Calculated properties

Calculations on ScCrO₃ (space group Pnma) with r2SCAN+U (remark: without scattering by spins) yield a lattice thermal conductivity along the a axis at room temperature from the Boltzmann transport equation with r2SCAN+U of 6.71 W/(m·K), a b-axis lattice thermal conductivity κ_l at room temperature from Boltzmann transport theory at the r²SCAN+U level of 5.80 W/(m·K), a c-axis lattice thermal conductivity at room temperature from the Boltzmann transport equation with r2SCAN+U of 5.40 W/(m·K), a maximum directional κ_L at room temperature from the r2SCAN+U phonon Boltzmann transport equation of 6.71 W/(m·K) and a directionally averaged isotopically pure lattice thermal conductivity κ_lat at room temperature from the Boltzmann transport equation with r²SCAN+U of 6.01 W/(m·K). With r²SCAN, we obtain for Nd4Pd3Ga (space group Pmm2) a mean atomic volume of 24.8 Å³ per atom. With r2SCAN+rVV10, we obtain for Y₄ZnTe₃ (space group Cmmm) a magnetization M of 0.00 μB/atom. With r2SCAN+U, we obtain for NiPt₃O₆ (space group Pbam) (remark: without scattering by spins) a lattice thermal conductivity along the a axis at room temperature from the Boltzmann transport equation with r2SCAN+U of 26.92 W/(m·K), a b-axis lattice thermal conductivity κ_l at room temperature from Boltzmann transport theory at the r²SCAN+U level of 24.03 W/(m·K), a c-axis lattice thermal conductivity at room temperature from the Boltzmann transport equation with r2SCAN+U of 42.30 W/(m·K), a maximum directional κ_L at room temperature from the r2SCAN+U phonon Boltzmann transport equation of 42.30 W/(m·K) and a directionally averaged isotopically pure lattice thermal conductivity κ_lat at room temperature from the Boltzmann transport equation with r²SCAN+U of 31.59 W/(m·K). Calculations on Zr2SnC MAX phase (space group P63/mmc) with r²SCAN yield a G of 87 GPa and a Young's modulus of 215 GPa. In the lab, it shows a Young's modulus of 178 GPa (211 MAX phase). With HSE, we obtain for Sn3Te4 (space group Pm-3m) a mean atomic volume of 32.7 Å³ per atom. With HSE, we obtain for CaAlO(BO₃) (space group Ccc2) a calculated lowest direct bandgap of 6.59 eV. With perturbation theory (r2SCAN), we obtain for YCu2ScTe4 (space group P2/m) an ε_∞ (AMSET input) of 11.6. With r²SCAN, we obtain for the MnNiSn (210) surface (space group F4̄3m) a work function φ of 4.35 eV. With r2SCAN, with independent particles, we obtain for Er₃AsS₂ (space group Immm) an imaginary refractive index k of the film at 248 nm of 1.26 and a film n at 248 nm of 2.44. With linear response in r2SCAN, we obtain for Sc2TiN3 (space group I4/mmm) a total EPC strength of 0.44. Calculations on ScInTe₃ (space group R3m) with r2SCAN with the gap of HSE06, with independent particles yield an imaginary refractive index k of the film at 365 nm of 2.02 and a film n at 365 nm of 3.10. With r2SCAN+U, we obtain for AgFe₂V₃O₁₂ (space group P1̄) a calculated lowest direct bandgap of 0.97 eV. With r2SCAN+U+rVV10, we obtain for Cu₂Mg(PO₄)₂ (space group P1) a largest local moment of 0.76 μB, a magnetization of 0.00 T and a magnetic energy difference ΔE = E_other − E_FM (lowest-energy other order) of -4 meV per magnetic atom. With r²SCAN, we obtain for the CaCuGa₄ (010) surface (space group Cmcm) a work function φ of 4.24 eV. Calculations on Nd₂O₂Se (space group P3̄m1) (temperature: 300, mass of: Se, mass: 32.1) with Boltzmann equation in the hybrid HSE06, with Se's mass set to 32.1 yield a HSE06 Boltzmann-transport mean phonon thermal conductivity at room temperature with mass substitution on one element of 12.29 W/(m·K), a κ_L along the highest-κ_L direction with one element's mass modified (BTE, HSE06, 300 K) of 13.47 W/(m·K), a lowest directional κ_L at room temperature from the HSE06 phonon Boltzmann transport equation with one element's mass modified of 9.94 W/(m·K), a ratio of maximum to minimum directional lattice thermal conductivity at room temperature from the Boltzmann transport equation with HSE06 and a modified atomic mass for one element of 1.35, an average isotopically pure lattice thermal conductivity at room temperature (BTE, HSE06, atomic mass of one element changed) of 12.64 W/(m·K) and a phonon ⟨Γ/ω⟩ at room temperature (HSE06, BTE, modified mass for one element) of 1.40 %.